Calculations on lithium in an interstitial position paired with strontium incorporated on the hafnium sublattice in monoclinic HfO2 (M_tot = 0 μ_B at q = +1, M_tot = 1 μ_B at q = 0) with DD-r2SCAN (remark: one charge is never the lowest (negative U); such values missed their lab check) yield a vertical optical emission energy, conduction band to defect, charge +1 before capture of 0.50 eV.

Calculations on In on Si's site next to Se on Si's site in diamond cubic Si (space group Fd-3m) (charge 0, spin 1/2, about C3v symmetry, nucleus: Se with 3 Si at 2.48 Å and 1 In at 2.74 Å, part of the defect, 2.48 Å from the atom with the most spin) with hybrid DFT (HSE06) (remark: probably depends on the cell's size; the isotropic part lacks core polarization; in a test radical the isotropic part was over 25% off the all-electron value) yield an isotropic part of the ⁷⁷Se hyperfine interaction of 1353 MHz and an axial part b of the ⁷⁷Se hyperfine interaction (A∥ = a_iso + 2b) of 15.5 MHz.

With r2SCAN+rVV10, we obtain for B3-type ZnS with Cd at 50% cation-site occupancy (fully relaxed Zn24Cd24S48 supercell, one special quasi-random structure) an ECN of Zn of 4.0, an average bond length of Zn of 2.342 Å, an ECN of Cd of 4.0, an average bond length of Cd of 2.519 Å, an ECN of S of 3.8 and an average bond length of S of 2.414 Å.

Calculations on a free-standing (011) film of 8 cation layers cut from polar orthorhombic (Pca21) ZrO2 (polar axis c, with 1 × (F⁻ added on the positive face and H⁺ added on the negative face) per 38 Å² cell) with r2SCAN+rVV10 (remark: not checked against measurements; the bare film is only metastable; sensitive to the arrangement of H) yield a change in ionization potential relative to the bare film (from the bulk VBM, averaged over both surfaces) of 1.11 eV.

With rev-vdW-DF2, we obtain for an ordered monolayer of the carboxylic acid C8H8O2 (R-COOH → RCOO* + ½ H2, R = benzyl) on Ta(110) (clean surface) (molecular coverage 5.21 nm⁻², 2 per periodic cell) (remark: this kind of calculation missed its lab check; such changes were mostly too negative; a carboxylate has bent over, and binds through its carbon too) an overlayer-induced change in work function ΔW of -1.13 eV.

Calculations on F-43m GaSb containing 5.5×10²⁰ cm⁻³ of Si_Ga defects (3.12% of Ga sites) (periodic doping, neutral charge state, lattice vectors held at pristine r2SCAN+rVV10 values, SOC off) with DFT (r2SCAN) (remark: not checked against measurements) yield a band velocity at the Fermi surface normalized to the undoped band's (corrected for the dopant array's band folding) of 0.98, a Bloch spectral weight of the unfolded band at the Fermi level EF of 84 %, a silicon admixture in the band at the Fermi energy of 5.2 % and a site-projected band weight at the Fermi surface (replaced atom, before doping) of 1.5 %.

Calculations on the oxidative reaction of H2O2 with the Si–H bond of the silicon model cluster Si(SiH3)3–H in aqueous medium (extra explicit H2O: 6, etchant: 1 mol/L, mechanism: one-step oxidation) with r2SCAN-D4/SMD//B3LYP-D4 (remark: this method missed its lab check) yield a ΔG‡(25 °C, largest rise from reactants or any earlier minimum) of 103.3 kJ mol⁻¹ and a base-10 logarithm of the per-bond Eyring rate in s⁻¹ at 25 °C and an etchant concentration of 1 mol L⁻¹ of -5.3.

Calculations on tellurium incorporated on the arsenic sublattice paired with arsenic on the gallium site in GaAs (charge 0, spin 1/2, about C3v symmetry, nucleus: As with 4 Ga at 2.45 to 2.46 Å, 6.15 Å from the atom with the most spin, mean of 6 alike) with PBEsol on HSE06 geometries yield a Voronoi spin population of the atom of 0.006 electrons.

With harmonic transition-state theory on RPBE//rev-vdW-DF2, we obtain for the reaction MoCp2Cl2* + O* → MoCpCl2* + cyclo[CH(O)CHCHCHCH]* on Mo(110) precovered with 9.1 O per nm² (1.75 nm² cell) (remark: the barrier may be far too high, as the path may not begin at the reactant's lowest pose; only an estimate, as no saddle converged; may be too fast, as any rise to the separated fragments isn't counted) a log10 of the forward reaction rate per site in s⁻¹ at unit coverages and 200 °C of -6.1, a log10 of the forward reaction rate per site in s⁻¹ at unit coverages and 300 °C of -2.8 and a log10 of the forward reaction rate per site in s⁻¹ at unit coverages and 400 °C of -0.5.

Calculations on an In atom (bonded to 6 O; to 5 O without the defect; 3.84 Å from the defect) at an O vacancy holding one H (charge +1; as H on metal; the missing O was bonded to 1 In and 2 Ga; nearest metals Ga at 1.7 Å, Ga at 2.1 Å, In at 2.5 Å, Ga at 3.0 Å and Zn at 3.6 Å) in amorphous mixed oxide of indium, gallium and zinc in the atomic proportions 3:2:1 with DFT (r2SCAN) (remark: such values missed their lab check, which had only other elements; a learned potential made the glass) yield a quadrupole coupling constant C_Q of ¹¹⁵In of -133 MHz and a quadrupole asymmetry parameter η of 0.80.

With DFT (r2SCAN), we obtain for a Zn atom (bonded to 4 O; 3.35 Å from the defect) at interstitial H (charge -1; as H on metal; nearest metals Zn at 1.7 Å, Ga at 1.8 Å, Ga at 2.7 Å, Zn at 2.8 Å and Zn at 3.0 Å) in a-Ga-Zn-O (cation ratio Ga:Zn = 1:2) (remark: not checked against measurements; a learned potential made the glass; usually not the lowest form at this charge; includes a lasting rearrangement of the glass; without the cell's charged background, about 0.2 eV higher per unit of positive charge; with the core hole its sign may differ) an initial-state Zn 1s core-level binding energy shift relative to the Zn average in the defect-free film of -0.41 eV and a Zn 1s BE shift (initial state only, same atom, defective minus pristine) of -0.05 eV.

With r2SCAN+rVV10, we obtain for a free-standing fluorite-type CeO2 (Fm-3m) nanosheet with (100) faces and 6 cation layers (lateral cell dimensions optimized, as-cut areas used, no adsorbates) (remark: not checked against measurements) an effective co-ordination number of cation layer 1, counting inwards from each face and averaging the two of 5.5, an effective co-ordination number of cation layer 2, counting inwards from each face and averaging the two of 7.6 and an effective co-ordination number of cation layer 3, counting inwards from each face and averaging the two of 7.7.

Calculations on aqueous SiF3-CH=CH2 (reactant, before attack at the bond written as a dash) with B3LYP-D4/C-PCM yield a length of the Si–C bond to the leaving group of 1.812 Å.

Calculations on an N dangling bond (two Si back-bonds) carrying added H in the interface region of Si3N4 on polar Al0.25Ga0.75N (2.8 Å deep in a-Si3N4 beyond interface no. 1 (metal-polar Al0.25Ga0.75N(0001))) with DFT (r2SCAN) (remark: one site in one model; a lower structure may be missing; not checked against measurements) yield a defect passivation energy with a reservoir of H2 molecules and a mid-gap Fermi level in Al0.25Ga0.75N (negative for an exothermic reaction) of -1.94 eV.

With r2SCAN+rVV10 on rescaled r2SCAN geometries, we obtain for MoSi2 (space group I4/mmm) a ΔHf of -0.49 eV/atom. When it is measured, the formation enthalpy is -130 kJ/mol.

With LAK on r2SCAN geometries, we obtain for F-43m BAs containing 5.7×10²⁰ cm⁻³ of Mg_B defects (1.56% of B sites) (periodic neutral impurities, r2SCAN lattice of the undoped host, spin-orbit coupling neglected) (remark: the same calculation in HSE06 missed its lab check) a calculated energy gap change of the dopant-free host with an equal number of holes in a homogeneous neutralizing background of 0.009 eV, a m*h,opt of the undoped host at matched carrier density with jellium compensation of 0.338 mₑ and an unscreened free-carrier plasma energy of the dopant-free host under p-type jellium doping to the same carrier concentration of 1.53 eV.

Calculations on one oxygen atom introduced into the amorphous Ti42C17N41 structure (one structural model, energetically preferred site, distances to Ti: 1.98, 2.10, 2.13, 2.14 Å) with DFT (r2SCAN) (remark: a most stable site has a host atom moved to another place, and a lower one may have been missed; a learned potential made the glass) yield a QTAIM charge on O of -1.30 e, an approximate partial volume of O of -0.3 Å^3 and a maximum host-atom displacement d_max (found for nitrogen) of 1.95 Å.

Calculations on an O atom (bonded to 3 In and 1 Ga; to 3 In without the defect; 3.35 Å from the defect) at interstitial H (charge -1; as a hydroxyl; nearest metals In at 2.6 Å, In at 2.6 Å, In at 2.9 Å, In at 3.2 Å and In at 3.5 Å) in amorphous In-Ga oxide (In:Ga = 3:1) with DFT (r2SCAN) (remark: such values missed their lab check; a learned potential made the glass; metals trap two of the electrons, and in HSE06 such forms are almost never as stable as charge +1) yield a ¹⁷O quadrupolar coupling constant C_Q of 3.89 MHz and a quadrupole asymmetry parameter η of 0.79.

Calculations on a free-standing 0.94 nm thick (112) film of Al3Hf (space group I4/mmm) (D022 structure, 4 atomic layers, 300 K, current along [11-1]) with PBEsol + non-self-consistent spin-orbit coupling on rescaled r2SCAN geometries (remark: not checked against measurements) yield a ballistic conductance per width G/W at -0.2 eV relative to the Fermi level of 4.23 G₀/nm, a ballistic conductance per width G/W at -0.1 eV relative to the Fermi level of 5.54 G₀/nm, a ballistic conductance per width G/W at +0.1 eV relative to the Fermi level of 4.33 G₀/nm and a ballistic conductance per width G/W at +0.2 eV relative to the Fermi level of 4.07 G₀/nm.

Calculations on SiI3OCH3 adsorbed on Si-terminated HfSi(210) (axes b < c < a) with RPBE//rev-vdW-DF2 (remark: the same calculation in rev-vdW-DF2 missed its lab check on binding energies; an adsorbate has partly split; some starts fell apart, so it may be short-lived) yield a ΔG of adsorption at 200 °C and a pressure of 10 Pa, harmonic adsorbate model of 0.10 eV, a ΔG of adsorption at 300 °C and a pressure of 10 Pa, harmonic adsorbate model of 0.36 eV and a ΔG of adsorption at 400 °C and a pressure of 10 Pa, harmonic adsorbate model of 0.62 eV.

With DFT (r2SCAN), we obtain for a Zn atom (bonded to 4 O; 3.18 Å from the defect) at interstitial H (charge -1; as a hydroxyl; nearest metals Zn at 2.3 Å, Zn at 2.4 Å, Zn at 2.7 Å, In at 2.7 Å and In at 3.0 Å) in a-In-Zn-O (cation ratio In:Zn = 2:1) (remark: not checked against measurements; a learned potential made the glass; it may ionize in a larger cell; metals trap two of the electrons, and in HSE06 such forms are almost never as stable as charge +1; without the cell's charged background, about 0.2 eV higher per unit of positive charge; with the core hole its sign may differ) an initial-state Zn 1s core-level binding energy shift relative to the Zn average in the defect-free film of 0.30 eV and a Zn 1s BE shift (initial state only, same atom, defective minus pristine) of 0.14 eV.

With r2SCAN + transition-state theory, we obtain for molecular N2 at an interstitial site in a-In-Ga-O (In:Ga atomic ratio 1:5) (mean over near-void sites) (remark: a learned potential made the glass; not checked against measurements; a lower hop is often missed; one hop doesn't show how mobile it is) a log10 of the lowest-energy-barrier N2 hop rate per second at 100 °C (charge 0) of -14.5, a log10 of the lowest-energy-barrier N2 hop rate per second at 250 °C (charge 0) of -6.8 and a log10 of the lowest-energy-barrier N2 hop rate per second at 400 °C (charge 0) of -2.6.

Calculations on a P atom (in Cl2P; bonded to 2 Cl, and to Ge of the surface) of reacted PCl3 (split into Cl2P (on Ge) and Cl (on Ge)) on bare Ge(100), with buckled dimers (p(2×2)) (coverage 0.78 per nm²) with r2SCAN ΔSCF on r2SCAN+rVV10 geometries (remark: its lab check passed, but had no case like this; other products may be lower; less sure, as electrons probably drifted into a level that the hole pulls down) yield a P 2p3/2 binding energy (referenced to the vacuum level of the adsorbate-free surface, calibrated to one measured line) of 136.09 eV.

With ωB97M-V/SMD//B3LYP-D4, we obtain for Si-H scission by HF (aq., SiH(SiH3)2-H cluster for Si) (plus 4 explicit H2O, etchant conc. 1 M, proceeding associatively) (remark: this method missed its lab check; the change with temperature is unreliable) a ΔG‡(80 °C, largest rise from reactants or any earlier minimum) of 97.1 kJ mol⁻¹ and a base-10 logarithm of the per-bond Eyring rate in s⁻¹ at 80 °C and an etchant concentration of 1 mol L⁻¹ of -1.5.

With hybrid DFT (HSE06), we obtain for platinum incorporated on the cadmium sublattice in cadmoselite (CdSe) a maximum stable charge state of 1 e and a lowest charge state that is stable of -1 e.

With DD-r2SCAN, we obtain for the oxygen vacancy paired with fluorine incorporated on the oxygen sublattice in quartz (SiO2) (space group P3221) (total magnetic moment 1 μB for q = +2 and 0 μB for q = +1, metastable configuration at q = +2) (remark: one charge is never the lowest (negative U); the pair isn't bound at some charges; such values missed their lab check) a Franck–Condon energy EFC in final charge state +2, from the ground-state geometry of initial charge state +1 of 2.15 eV, a dimensionless Huang–Rhys coupling constant S for the defect relaxing in charge state +2 from its charge +1 geometry of 92, an effective phonon energy at charge +2, +2/+1 configuration coordinate of 20 meV, a Franck–Condon energy EFC in final charge state +1, from the ground-state geometry of initial charge state +2 of 3.32 eV, a dimensionless Huang–Rhys coupling constant S for the defect relaxing in charge state +1 from its charge +2 geometry of 72 and an effective phonon energy at charge +1, +2/+1 configuration coordinate of 43 meV.

With PBEsol on r2SCAN geometries, we obtain for an added Nb atom in a-SiCN:H (H content 39 at.%) (charge state +3, EF at midgap, averaged over the lowest-energy site of each cell) (remark: not checked against measurements; the glass is a bond-switching model; the glass settled further in some cells) an insertion energy relative to bulk Nb of 6.34 eV and an E_sol (ref. free Nb atom) of -1.37 eV.

Calculations on wurtzite AlN co-doped with 25% Mg and 25% Hf on the cation sublattice, with the dopants filling adjacent basal planes one after another (no applied stress or strain, modeled with an Al24Mg12Hf12N48 cell) with r2SCAN+rVV10 yield an ECN of N of 3.9 and an average bond length of N of 1.979 Å.

Calculations on Ga migration by the vacancy mechanism in ScAl (space group Pm-3m) (on Al's site, paired with a vacancy of Al) with PBEsol on r2SCAN geometries (remark: not checked against measurements; the whole cell distorts, so it may depend on the cell's size; an upper bound; activation energies built on it missed their lab check) yield a 3D migration barrier of 2.61 eV and an energy of the highest solute–vacancy exchange transition state above the lowest-energy solute–vacancy pair of 2.32 eV.

With G0W0 from r2SCAN + r2SCAN relaxation energies, we obtain for bismuth incorporated on the yttrium sublattice in YAl3N4 (space group Cm) (chemically ordered alloy) (remark: spin-orbit coupling matters here, and is left out; a charge may not be stable; the host's gap may be too narrow; not converged with the cell's size; not checked against measurements) a (0/-) thermodynamic transition level above the valence band edge of 3.75 eV.

Calculations on the reaction InCH3(g) + H* → InH(CH3)* (insertion in a surface bond) at a surface Al atom on H-covered AlN(0001) surface (3/4 ML H, 1.00 nm² supercell) with transition-state theory on r2SCAN+rVV10 (remark: not checked against measurements; a lower path may exist) yield a base-10 logarithm of the rate constant (s⁻¹) at 1100 °C, with the adsorbed state as the initial state of 6.7, a base-10 logarithm of the rate constant (s⁻¹) at 1350 °C, with the adsorbed state as the initial state of 7.7 and a base-10 logarithm of the rate constant (s⁻¹) at 1600 °C, with the adsorbed state as the initial state of 8.4.

With DD-PBE0 on HSE06 geometries, we obtain for the carbon vacancy paired with phosphorus incorporated on the silicon sublattice in β-SiC (3C polytype, charge 0, spin 1/2, about Cs symmetry, nucleus: P with 3 C at 1.86 Å, part of the defect, 3.19 Å from the atom with the most spin) (remark: the isotropic part lacks core polarization) an A_iso(³¹P) of 17.4 MHz and a b(³¹P) (A∥ = a + 2b) of 3.29 MHz.